Calculated properties

Cs2Hg5Cd (Amm2, orthorhombic); r2SCAN+rVV10; net moment 0.00 μB per atom
cubic double perovskite Sr2AlSbO6; HSE; net moment 0.00 μB per atom
6H-PbI2 (P3m1, trigonal); r2SCAN+rVV10; net moment 0.00 μB per atom
Lu3NiZn3Ge2 (P-62m, hexagonal); r²SCAN; net moment 0.00 μB per atom
KLiSeO3 (Cc, monoclinic); DFT-LDA; net moment 0.00 μB per atom
Zn2GeSiN4 (Pc); r2SCAN+rVV10; net moment 0.00 μB per atom
CsCl-type TaMo; r²SCAN; net moment 0.00 μB per atom
Pd3Cu2Zn (P-3m1); GGA-PBEsol; net moment 0.00 μB per atom
Nb4CoBe (P4/mcc, tetragonal); r²SCAN; net moment 0.00 μB per atom
K2CdSn4 (Imm2, orthorhombic); r2SCAN+rVV10; net moment 0.00 μB per atom
Yb2O2(CN2) (P-3m1, trigonal); r²SCAN (remark: the magnetic order is undecided); net moment 0.29 μB per atom
BaZrGe3O9 (P-6c2); r²SCAN; net moment 0.00 μB per atom
NaSnCl3 (R3c, rhombohedral); r2SCAN+rVV10; net moment 0.00 μB per atom
ThNiAsN (P4/nmm); r2SCAN+rVV10; net moment 0.00 μB per atom
MgPtI6 (P-31m, trigonal); optB86b-vdW; net moment 0.00 μB per atom
CaNiAsH2 (Immm, orthorhombic); r²SCAN; net moment 0.00 μB per atom
SbAs (P6_3mc, hexagonal); HSE06+D3; net moment 0.00 μB per atom
KCN (Imm2, orthorhombic); r²SCAN; net moment 0.00 μB per atom
BiPO4 (C2/c, monoclinic); r2SCAN+rVV10; net moment 0.00 μB per atom
FePdBe2 (I4/mmm); r²SCAN; net moment 0.61 μB per atom
PaRuB2 (Pnma); r²SCAN (remark: the magnetic order is undecided); net moment 0.12 μB per atom
Hf2SiAs3 (P-4m2, tetragonal); r²SCAN; net moment 0.00 μB per atom
nadorite (PbSbO2Cl); HSE; net moment 0.00 μB per atom
Cu2ZrTeI4 (I4); r2SCAN+rVV10; net moment 0.00 μB per atom